[PBE] Al₂TeSe, substitutional As on the Te site (site 3 of 3) in a sheet, 11.1% As-doped: electron affinity = 5.01 eV